According to Slack's formula on r²SCAN+U's elastic constants, Cr8PaTiSn7As7O48 (space group C2) has a lattice thermal conductivity at 300 K from the Slack model of 5.0 W/(m·K).

According to Slack's formula on r²SCAN's elastic constants, GdIn31O48 (space group R-3) has a lattice thermal conductivity at 300 K from the Slack model of 1.4 W/(m·K).